[MGGAC] ScPS2 in Cm, No. 8: hole conductivity effective mass (directional harmonic mean) = 0.787 m_0
[rVV10] SnPbSi2S6 in P312 (remark: doubtful: the gap is so narrow that the bands may be inverted): hole conductivity effective mass (directional harmonic mean) = 1.515 m_0
[r2SCAN] SnCa2GeS4 in P2/m, No. 10: hole conductivity effective mass (directional harmonic mean) = 0.366 m_0
[HLE17] Ge6S5Se in C2/m, No. 12: hole conductivity effective mass (directional harmonic mean) = 0.095 m_0
[PBEsol] BiLi4K2As in Pmm2, No. 25: hole conductivity effective mass (directional harmonic mean) = 0.204 m_0, G_H = 11.53 GPa, modulus of elasticity (Hill average) = 28.63 GPa, highest Gamma-point phonon wavenumber of the calculated cell = 425.7 cm⁻¹, energy of mixing ΔE_mix (reference states: KLi2As and KLi2Bi, both in space group Pmmn) = 10.90 meV/atom, isotropic Poisson ratio (VRH) = 0.241
[r²SCAN+D3(BJ)] Sb4S5 in P2_1, No. 4: hole conductivity effective mass (directional harmonic mean) = 1.490 m_0
[rVV10] NbOI2 (niobium oxide diiodide) in C2/m, No. 12 (remark: doubtful): hole conductivity effective mass (directional harmonic mean) = 2.208 m_0
[LDA] Cd2BaO3 in P-3m1, No. 164 (remark: doubtful): hole conductivity effective mass (directional harmonic mean) = 0.994 m_0
[HLE16] TlCu3S2 in P-3m1: hole conductivity effective mass (directional harmonic mean) = 1.643 m_0
[PBEsol] ScGaLi2O4 in I-4, No. 82 (remark: doubtful): hole conductivity effective mass (directional harmonic mean) = 3.811 m_0
[r2SCAN] CdHg4Zn3Te8 in R3m (remark: doubtful: the gap is so narrow that the bands may be inverted): hole conductivity effective mass (directional harmonic mean) = 0.068 m_0
[r2SCAN] Mg3NCl2I in Pm, No. 6 (remark: doubtful): hole conductivity effective mass (directional harmonic mean) = 0.757 m_0
[r2SCAN] HgPbSrO2ICl in Cm, No. 8 (remark: doubtful): hole conductivity effective mass (directional harmonic mean) = 0.966 m_0
[r2SCAN] HgCd3STe3 in P3m1, No. 156 (remark: doubtful: the gap is so narrow that the bands may be inverted): hole conductivity effective mass (directional harmonic mean) = 0.116 m_0
[PBEsol+D3(BJ)] BiLi2Rb in R-3m, No. 166 (remark: doubtful: the gap is so narrow that the bands may be inverted): hole conductivity effective mass (directional harmonic mean) = 0.165 m_0
[MGGAC] BaSiTe3 in C2/m (remark: doubtful): hole conductivity effective mass (directional harmonic mean) = 0.602 m_0
[r²SCAN+D3(BJ)] BaOBr in C2/m, No. 12 (remark: doubtful): hole conductivity effective mass (directional harmonic mean) = 5.559 m_0
[r2SCAN] Cd4MgSeTe4 in Imm2, No. 44: hole conductivity effective mass (directional harmonic mean) = 0.290 m_0
[PBEsol] chalcopyrite zinc silicon nitride: hole conductivity effective mass (directional harmonic mean) = 1.180 m_0, G_H = 120.2 GPa, modulus of elasticity (Hill average) = 303.3 GPa, single-crystal elastic constant C11 = 315.5 GPa, single-crystal elastic constant C12 = 150.4 GPa
[r²SCAN+D3(BJ)] TiSn2S2Se4 in P-3m1, No. 164: hole conductivity effective mass (directional harmonic mean) = 0.495 m_0
[r²SCAN+D3(BJ)] BiTlCl6 in P312, No. 149: hole conductivity effective mass (directional harmonic mean) = 1.677 m_0
[vdW-DF2] Al5GaPAs5 in P3m1, No. 156: hole conductivity effective mass (directional harmonic mean) = 0.258 m_0
[r2SCAN] La3O4Cl in P4/mmm, No. 123 (remark: doubtful): hole conductivity effective mass (directional harmonic mean) = 1.821 m_0
[LAK] LiRbSeO4 in F-43m, No. 216 (remark: doubtful): hole conductivity effective mass (directional harmonic mean) = 2.239 m_0